{"compound": "the aqueous equilibrium [Sc(H2O)7]³⁺ + C2O4²⁻ ⇌ [Sc(C2O4)(H2O)5]⁺ + 2 H2O", "system": "ligand, in any protonation state: oxalate", "method": "LC-ωPBE-D3(BJ)/SMD//B3LYP-D4 with no outer waters", "remark": "the same calculation in ωB97M-V/SMD missed its lab check; the method's mean absolute error on like measurements is 8.8 log units", "log10 of the stability constant at 25 °C": 22.0}
{"compound": "gaseous GaMe(NH2)2", "system": "name: diamido(methyl)gallium", "method": "binary-encounter-Bethe (BEB) theory on Hartree-Fock orbitals with an ωB97M-V threshold", "remark": "not checked against measurements", "maximum total electron-impact ionization cross section [Å²]": 11.0, "E(σ_max) for electron-impact ionization [eV]": 78}
{"compound": "amorphous oxide with a metal composition of In:Ga:Zn = 10:1:1", "system": "In atom (bonded to 6 O; 3.80 Å from the defect) at interstitial H (charge -1; as H on metal; nearest metals In at 1.8 Å, In at 1.9 Å, Ga at 3.1 Å, Ga at 3.3 Å and In at 3.3 Å)", "method": "HSE06 on r²SCAN geometries", "remark": "such values missed their lab check, which had only other elements; a learned potential made the glass; usually not the lowest form at this charge; includes a lasting rearrangement of the glass", "¹¹⁵In quadrupolar coupling constant C_Q [MHz]": 376}
{"compound": "gaseous Ru(CO)3(N2)", "system": "name: tricarbonyl(dinitrogen)ruthenium", "method": "ωB97X-D3(BJ)", "zero-point energy E_ZP [eV]": 0.900}
{"compound": "reaction Ti(N(CH3)2)(Cp)* → Ti(Cp)* + N(CH3)2* on N/Ti-terminated TiN(100)", "method": "harmonic transition-state theory on optB88-vdW//rev-vdW-DF2", "remark": "the same calculation in rev-vdW-DF2 missed its lab check on barriers; the saddle has no imaginary mode on a rigid slab", "log10(k_1/s⁻¹), forward step, T = 200 °C": -5.1, "log10(k_1/s⁻¹), forward step, T = 300 °C": -1.9, "log10(k_1/s⁻¹), forward step, T = 400 °C": 0.4, "300 °C reverse rate constant per site at unit coverages, log10(k/s⁻¹)": 10.1}
{"compound": "FSG (SiOF) with 7 at.% F (modeled as Si36F8O68)", "system": "reaction Si-O + NH3 → Si-NH2 + H-O of one molecule with one Si-O bond, at one 1.62 Å bond picked as typical, with the attacked Si bonded to 4 O, and the leaving O to 2 Si at an angle of 142° to the bond", "method": "r²SCAN on r²SCAN+rVV10 geometries", "remark": "barely checked against measurements; the glass is a bond-switching model; probably about 0.2 eV too low, to judge by coupled cluster on molecules", "E(TS) − E(free molecule) − E(empty glass) [eV]": 1.73}
{"compound": "monoclinic (P21/c) HfO2 with Gd on 12.5% of the cation sites, Ge on 6.25% of the cation sites and compensating vacancies on 3.12% of the O sites", "system": "stress-free, one quasi-random Hf26Gd4Ge2O62 cell", "method": "r²SCAN+rVV10", "remark": "not checked against measurements; a more distorted form of the stress-free monoclinic phase is lower", "average high-frequency dielectric constant ε_∞": 4.44}
{"compound": "CuAu-I ordered In0.5Ga0.5As", "space_group": "P-4m2", "system": "missing indium atom, net spin 1 μB at charge 0 and 2 μB at charge -1", "method": "HSE06", "remark": "a lower electronic state was found; such values missed their lab check", "emission bandwidth at 0 K for electron capture by a center of charge 0 [eV]": 0.15}
{"compound": "a-SiO2 slab with 4.1 surface OH per nm²", "system": "reaction WCl5 → WCl4* + Cl*, 1.45 nm² cell", "method": "HSE06-D3(BJ)//r²SCAN+rVV10", "remark": "not checked against measurements; one patch of a glass that a learned potential made; the slab has a lower form", "ΔE, separated reactants → adsorbed products [eV]": -1.45}
{"compound": "amorphous HfO2 with 6.7 OH per nm²", "system": "reaction HfCl4 → HfCl3* + Cl* at a full inhibitor layer of 3-hexyne (bound by hexyne + H* → C6H11*; 2.5 per nm²), 1.19 nm² cell", "method": "r²SCAN+rVV10", "remark": "includes a rearrangement of the surface; one patch of a glass that a learned potential made", "QTAIM charge of the reacting O atom at the transition state [e]": -1.33, "QTAIM charge of the reacting Cl atom at the transition state [e]": -0.67}
{"compound": "the gas-phase reaction ScH3 → ScH2 + H", "method": "r²SCAN-D4//PBE0-D3(BJ)", "remark": "not checked against measurements", "BDE at 298 K [kJ mol⁻¹]": 284.9}
{"compound": "the reaction SiCl3* → SiCl2* + Cl* on Co/Si-terminated CoSi(100)", "method": "rev-vdW-DF2", "remark": "not checked against measurements", "reaction energy E_rxn, non-interacting separate adsorbates [eV]": 0.05}
{"compound": "Si(001)-(2×1):H surface, apart from the reacting sites", "system": "reaction GeH4(g) → GeH3* + H* (dissociative adsorption; GeH3 goes to the Ge atom and H to the Si atom) at the two atoms of one dimer (bare Si and bare Ge), 2.36 nm² cell", "method": "HSE06-D3(BJ)//r²SCAN+rVV10", "remark": "not checked against measurements", "pre-reaction adsorption energy, negative when bound [eV]": -0.47, "overall reaction energy, from the separated reactants to the product [eV]": -2.35}
{"compound": "CO adsorbed on OH-terminated amorphous Al2O3 (7.2 OH nm⁻²)", "system": "coverage 0.90 per nm², intact", "method": "r²SCAN+rVV10", "remark": "one small patch, and a learned potential made the glass; the surface is metastable, as it has a lower form", "slab deformation energy [eV]": 0.12, "E_def(adsorbate) [eV]": 0.00, "interaction energy of the deformed adsorbate and surface [eV]": -0.52, "change in nonlocal dispersion energy on adsorption [eV]": -0.11, "ΔE_ZPE on adsorption [eV]": 0.05, "highest adsorbate harmonic frequency [cm⁻¹]": 2229}
{"compound": "clean C54-TiSi2(001)", "system": "surface Ti atom (bonded to H and 8 Si, and to C and Mg of the adsorbate; level with the adsorbate-free surface's top heavy atom) beside intact adsorbed MgCp2, coverage 0.64 per nm²", "method": "PBEsol ΔSCF on r²SCAN+rVV10 geometries", "remark": "its lab check passed, but had no case like this; the thin slab distorts; the surface is metastable, as it has a lower form; partly dissociated, with a bond stretched by over 18%", "Ti 2p3/2 chemical shift referenced to the substrate's own Ti 2p3/2 line [eV]": 0.57}
{"compound": "F-terminated Si(100)-(2×1) (one F per dimer atom)", "system": "etch step (*Si)2(*SiF)SiF + MeOH(g) → (*Si)2(*SiF)Si(OCH3) + HF(g) (MeOH replacing F), 1.18 nm² cell", "method": "HSE06-D3(BJ)//r²SCAN+rVV10", "remark": "r2SCAN+rVV10 missed its lab check on barriers", "intrinsic activation barrier (referenced to the adsorbed reactants) [eV]": 0.85, "transition state energy E_TS referenced to the free reactants [eV]": 0.38, "reverse activation energy relative to the adsorbed products [eV]": 0.78, "overall energy barrier (largest increase from any state to a subsequent one, including desorption) [eV]": 0.85}
{"compound": "rock-salt yttrium monoantimonide", "system": "r2SCAN structure", "method": "r²SCAN + spin-orbit coupling + Boltzmann transport with a constant relaxation time", "remark": "the same calculation in r2SCAN missed its lab check on Hall coefficients for a constant mean free path; without dispersion, so weakly bound layers or chains may lie too far apart; the mean Hall coefficient's sign depends on the scattering that is assumed", "ordinary R_H at 295 K (low-field limit, negative if electron-like) [×10⁻¹⁰ m³/C]": -7.24}
{"compound": "clean bixbyite In2O3(111)", "system": "reaction InCl3* + PEt3(g) → InCl3(PEt3)* at a top In atom (originally bonded to 5 O), 1.78 nm² cell", "method": "HSE06-D3(BJ)//r²SCAN+rVV10", "remark": "not checked against measurements; a state may be metastable; the last uptake includes an O atom's return to its site", "reaction energy of ligand uptake [eV]": -1.58}
{"compound": "clean Mo(110)", "system": "ordered monolayer of the phosphonic acid C10H6F17O3P (R-PO(OH)2 → RPO3H* + ½ H2, R = 1H,1H,2H,2H-perfluorodecyl), 2.38 molecules per nm², 1 per cell", "method": "rev-vdW-DF2", "remark": "not checked against measurements", "reaction energy per molecule relative to the uncoated surface and gas-phase molecules (negative = favorable) [eV]": -3.27, "monolayer formation energy per unit area from the uncoated surface and the gas (negative if favourable) [eV/nm²]": -7.8, "bare-surface work function Φ_0 [eV]": 4.84}
{"compound": "polar orthorhombic (Pca21) Hf0.5Zr0.5O2 with uncompensated vacancies on 3.12% of the O sites", "system": "(111) film at +2% biaxial strain, one quasi-random Hf16Zr16O62 cell, single domain, axis 1 the long one and 3 along the polarization as counted from fluorite", "method": "r2SCAN", "remark": "not checked against measurements", "d33,f (clamped film, out-of-plane) [pm/V]": -1.83}
{"compound": "InGaZnO4 with an amorphous structure", "system": "O atom (bonded to 1 In, 1 Ga and 1 Zn; 3.23 Å from the defect) at an O vacancy holding one H (charge -1; as H on metal; the missing O was bonded to 2 In and 2 Zn; nearest metals In at 2.0 Å, Zn at 2.0 Å, In at 2.5 Å, Zn at 2.8 Å and Ga at 3.6 Å)", "method": "LAK on r²SCAN geometries", "remark": "such values missed their lab check; a learned potential made the glass; it may ionize in a larger cell; metals trap two of the electrons, and in HSE06 such forms are almost never as stable as charge +1", "¹⁷O quadrupole coupling C_Q (eQV_zz/h) [MHz]": 4.87}
{"compound": "regular network O atom close to the interface of amorphous HfO2 on amorphous In3GaZn2O8", "system": "3.9 Å into the amorphous In3GaZn2O8 from interface 2, total charge +1, reaction: O-H → H on another O, sought towards the channel's middle", "method": "r2SCAN", "remark": "one path at one site in one model; not checked against measurements", "barrier for the forward reaction [eV]": 0.18}
{"compound": "clean Cu(111)", "system": "bis(ethylcyclopentadienyl)ruthenium adsorbed on a full inhibitor layer of diethyl sulfide (bound by Et2S → C4H9S* + ½ H2; 2.7 per nm²), 1.48 nm² cell, gas at 10 Pa", "method": "transition-state theory on rev-vdW-DF2//r²SCAN+rVV10", "remark": "not checked against measurements; with estimated vibrations", "base-10 logarithm of the equilibrium fractional coverage of the intact adsorbate at 250 °C, without reactions": -9.5}
{"compound": "the gas-phase dissociation SiHCl2Br⁺ → SiCl2Br + H⁺", "method": "ωB97M-V//ωB97X-D3(BJ)", "remark": "not checked against measurements", "0 K dissociation energy [eV]": 6.59}
{"compound": "Pt3Nb5O", "space_group": "P63/mcm", "system": "r2SCAN structure", "method": "r²SCAN + Boltzmann transport with a constant mean free path", "remark": "this method missed its lab check; the mean Hall coefficient's sign depends on the scattering that is assumed; may not be converged; so anisotropic that a polycrystal's value can lie far from the mean", "low-field ordinary Hall constant at 295 K for a field applied along the a direction (positive if hole-like) [×10⁻¹⁰ m³/C]": 4.07, "ordinary weak-field Hall coefficient at 295 K with the field along the c axis (negative for electron-like carriers) [×10⁻¹⁰ m³/C]": 8.83, "295 K ordinary Hall coeff. (low field, avg. over directions, − for electrons, + for holes) [×10⁻¹⁰ m³/C]": 5.66}
{"compound": "gas-phase oxidative addition Ru(C2H5)Cp(CO) + NH3 → RuH(C2H5)(NH2)Cp(CO)", "method": "ωB97X-D3(BJ)", "q_Hirshfeld(Ru) in the product [e]": 0.41}
{"compound": "polar orthorhombic (Pca21) Hf0.5Zr0.5O2 with Y on 6.25% of the cation sites and compensating vacancies on 1.56% of the O sites", "system": "(111) film at +3% biaxial strain, one quasi-random Hf15Zr15Y2O63 cell", "method": "r²SCAN+rVV10", "remark": "not checked against measurements", "lattice parameter a [Å]": 5.323, "lattice constant b [Å]": 5.124, "c-axis lattice constant [Å]": 5.137}
{"compound": "the gas-phase ion-pair formation e⁻ + CF3NO → CF3N⁺ (rearranged) + O⁻ + e⁻", "system": "parent molecule: trifluoronitrosomethane", "method": "ωB97M-V//ωB97X-D3(BJ)", "remark": "not checked against measurements", "thermodynamic threshold (T = 0 K) [eV]": 14.65}
{"compound": "the gas-phase dissociative ionization e⁻ + Si(NH2)4 → Si(NH2)3⁺ + NH2 + 2 e⁻", "method": "r²SCAN-D4//ωB97X-D3(BJ)", "remark": "not checked against measurements", "thermodynamic threshold (T = 0 K) [eV]": 10.00}
{"compound": "β-trisilicon tetranitride", "system": "antisite nitrogen on the silicon sublattice, net spin 0 μB at charge -1 and 1 μB at charge -2", "method": "HISS", "remark": "such values missed their lab check", "emission bandwidth at 0 K for electron capture by a center of charge -1 [eV]": 0.70, "emission FWHM at 0 K for hole capture in charge state -2 [eV]": 0.76}
{"compound": "SiBr3N(CH3)2(ads) → N(CH3)2(ads) + SiBr3(ads) on NbSi2(10-12) with Si termination", "method": "r²SCAN+rVV10//rev-vdW-DF2", "remark": "the same calculation in rev-vdW-DF2 missed its lab check", "transition-state energy relative to the adsorbed reactant [eV]": 1.28, "apparent activation barrier, referenced to the gas-phase reactant [eV]": 0.48}
{"compound": "N on O's site in amorphous Ga2O3", "system": "at an O site originally bonded to Ga at 1.86 Å, Ga at 1.89 Å, Ga at 1.96 Å, Fermi level at the conduction band minimum, against ½N2 and ½O2", "method": "DD-PBE0", "remark": "a learned potential made the glass; not checked against measurements, and a related check on crystals missed; a single hole may be bound too weakly; one site in one model", "formation energy in charge state 0 [eV]": 4.53}